Computed values

formula, system, functional, remark, result
elementary step NHNH* + * → NHN* + H* on Ni(111), -, harmonic transition-state theory on optB88-vdW//rev-vdW-DF2, the same calculation in rev-vdW-DF2 missed its lab check on barriers, "log10(k1/s⁻¹), forward step, T = 200 °C 4.0; log10(k1/s⁻¹), forward step, T = 300 °C 5.7; log10(k1/s⁻¹), forward step, T = 400 °C 6.9; base-10 logarithm of the per-site reverse rate constant in s⁻¹ at 300 °C and unit coverages 2.0; log10 of the reaction probability per incident gas molecule at 300 °C 0.0"
the reaction SiH2SiH2* → 2 SiH2* on Mo(111), -, harmonic transition-state theory on optB88-vdW//rev-vdW-DF2, "the same calculation in rev-vdW-DF2 missed its lab check on barriers; the barrier may be too low, as DFT didn't follow the whole path; the saddle is mainly another motion than the bond's breaking", "log10(k1/s⁻¹), forward step, T = 200 °C 7.1; log10(k1/s⁻¹), forward step, T = 300 °C 8.2; log10(k1/s⁻¹), forward step, T = 400 °C 9.0; base-10 logarithm of the per-site reverse rate constant in s⁻¹ at 300 °C and unit coverages -1.9"
the reaction CHCCHCO* → CHCCHC* + O* on Rh(111), -, harmonic transition-state theory on optB88-vdW//rev-vdW-DF2, the same calculation in rev-vdW-DF2 missed its lab check on barriers, "log10(k1/s⁻¹), forward step, T = 200 °C -5.0; log10(k1/s⁻¹), forward step, T = 300 °C -1.9; log10(k1/s⁻¹), forward step, T = 400 °C 0.3; base-10 logarithm of the per-site reverse rate constant in s⁻¹ at 300 °C and unit coverages -0.3; log10 of the reaction probability per incident gas molecule at 300 °C 0.0"
reaction CH3C* → CH3* + C* on Si-terminated HfSi(210) (axes b < c < a), -, harmonic transition-state theory on rev-vdW-DF2, this method missed its lab check on barriers, "log10(k1/s⁻¹), forward step, T = 200 °C -7.2; log10(k1/s⁻¹), forward step, T = 300 °C -3.6; log10(k1/s⁻¹), forward step, T = 400 °C -1.0"
elementary step CH2NH* + * → CHNH* + H* on Ru(10-11), -, harmonic transition-state theory on RPBE//rev-vdW-DF2, -, "log10(k1/s⁻¹), forward step, T = 200 °C 12.4; log10(k1/s⁻¹), forward step, T = 300 °C 12.6; log10(k1/s⁻¹), forward step, T = 400 °C 12.7; base-10 logarithm of the per-site reverse rate constant in s⁻¹ at 300 °C and unit coverages 7.4; log10 of the reaction probability per incident gas molecule at 300 °C 0.0"
"H transfer from adsorbed Si2H6 to the surface, leaving adsorbed SiH3SiH2, on Si-terminated C54-TiSi2(111) already bearing 4.4 CH3CH(CH3)O per square nanometer", slab cell with a surface area of 1.36 nm², harmonic transition-state theory on optB88-vdW//rev-vdW-DF2, "the same calculation in rev-vdW-DF2 missed its lab check on clean surfaces' barriers; the surface itself rearranges; the layer rearranges into a lower form than its reference; an adsorbed state may be short-lived; the layer has a lower arrangement that the search missed; counts from the reactant's rearranged layer; the top may be too high, as its layer is in a higher form than the reactant's; the search may have missed a lower arrangement of the layer; the barrier may be far too high, as the top wasn't joined to the reactant; no saddle, as the path falls straight to the products; further bonds break past the saddle", "log10(k1/s⁻¹), forward step, T = 200 °C -4.0; log10(k1/s⁻¹), forward step, T = 300 °C -1.8; log10(k1/s⁻¹), forward step, T = 400 °C -0.2"
"surface reaction CH3NH2_ads → CH2NH2_ads + H_ads on RhAl(110), Al/Rh termination", -, harmonic transition-state theory on optB88-vdW//rev-vdW-DF2, the same calculation in rev-vdW-DF2 missed its lab check on barriers, "log10(k1/s⁻¹), forward step, T = 200 °C 2.4; log10(k1/s⁻¹), forward step, T = 300 °C 4.1; log10(k1/s⁻¹), forward step, T = 400 °C 5.3; base-10 logarithm of the per-site reverse rate constant in s⁻¹ at 300 °C and unit coverages 5.9; log10 of the reaction probability per incident gas molecule at 300 °C -3.3"
elementary step CoI2* + * → CoI* + I* on Co(0001), -, harmonic transition-state theory on r2SCAN+rVV10//rev-vdW-DF2, the same calculation in rev-vdW-DF2 missed its lab check on barriers; no saddle was found on the path, "log10(k1/s⁻¹), forward step, T = 200 °C 9.9; log10(k1/s⁻¹), forward step, T = 300 °C 10.6; log10(k1/s⁻¹), forward step, T = 400 °C 11.1; base-10 logarithm of the per-site reverse rate constant in s⁻¹ at 300 °C and unit coverages 10.7"
"HCl_ads → Cl_ads + H_ads on RuAl(100), Al-terminated", -, harmonic transition-state theory on r2SCAN+rVV10//rev-vdW-DF2, the same calculation in rev-vdW-DF2 missed its lab check on barriers; no saddle was found on the path, "log10(k1/s⁻¹), forward step, T = 200 °C 11.8; log10(k1/s⁻¹), forward step, T = 300 °C 12.2; log10(k1/s⁻¹), forward step, T = 400 °C 12.5; base-10 logarithm of the per-site reverse rate constant in s⁻¹ at 300 °C and unit coverages -2.2; log10 of the reaction probability per incident gas molecule at 300 °C -0.1"
surface step Si2H6* + F* → SiH3SiH2* + HF* on an Ir(111) slab carrying 7.8 preadsorbed F atoms per nm², slab cell with a surface area of 1.03 nm², harmonic transition-state theory on optB88-vdW//rev-vdW-DF2, "the same calculation in rev-vdW-DF2 missed its lab check on clean surfaces' barriers; an adsorbed state may be short-lived; only a state on top of the layer, and a chemisorbed one may have been missed; it may split as it lands; only an estimate, as no saddle converged; may be too fast, as any rise to the separated fragments isn't counted; a reactant or product has no intact minimum", "log10 of the forward rate constant in s⁻¹ at 200 °C, per site at unit coverages 13.0; log10 of the forward rate constant in s⁻¹ at 300 °C, per site at unit coverages 13.1; log10 of the forward rate constant in s⁻¹ at 400 °C, per site at unit coverages 13.1"
surface reaction TiBr4* → TiBr3* + Br* on the Al-terminated γ-TiAl(110) surface, -, harmonic transition-state theory on rev-vdW-DF2, this method missed its lab check on barriers, "log10(k1/s⁻¹), forward step, T = 200 °C 9.0; log10(k1/s⁻¹), forward step, T = 300 °C 9.7; log10(k1/s⁻¹), forward step, T = 400 °C 10.2; base-10 logarithm of the per-site reverse rate constant in s⁻¹ at 300 °C and unit coverages 11.1; log10 of the reaction probability per incident gas molecule at 300 °C 0.0"
the reaction SiI3CH3* → SiI2CH3* + I* on Si-terminated ZrSi2(021) (axes c < a < b), -, harmonic transition-state theory on optB88-vdW//rev-vdW-DF2, the same calculation in rev-vdW-DF2 missed its lab check on barriers, "log10(k1/s⁻¹), forward step, T = 200 °C 11.5; log10(k1/s⁻¹), forward step, T = 300 °C 11.7; log10(k1/s⁻¹), forward step, T = 400 °C 11.9; base-10 logarithm of the per-site reverse rate constant in s⁻¹ at 300 °C and unit coverages -3.3; log10 of the reaction probability per incident gas molecule at 300 °C 0.0"